Simulation summary

| crystal | system | method | remark | 300 °C effective formation energy referred to the bulk crystal at stoichiometry [eV] |
|---|---|---|---|---|
| atomic Ni adsorbed on the Al/Ni-terminated (110) facet of NiAl (structure type CsCl) | ideal cut | DFT (r2SCAN) | not checked against measurements; uses lower magnetic states in which it wasn't relaxed | 1.50 |